{"formula": "short-circuited capacitor of (001)-oriented monoclinic HfO2 (space group P21/c) with (0001)-oriented ruthenium electrodes", "case": "8 cation planes thick, clamped to the polar phase's lattice, twofold axis a along the polar phase's long axis, hcp Ru strained to fit the film, abrupt single-domain model, planes counted from an interface, mean of both sides", "xc": "r²SCAN+rVV10", "remark": "not checked against measurements; the electrode is strained by up to 6.4%", "plane-resolved DOS at E = EF in cation plane no. 1 [per eV per cation]": 0.11, "plane-resolved DOS at E = EF in cation plane no. 2 [per eV per cation]": 0.0039, "plane-resolved DOS at E = EF in cation plane no. 3 [per eV per cation]": 0.00025, "plane-resolved DOS at E = EF in cation plane no. 4 [per eV per cation]": 1.5e-05}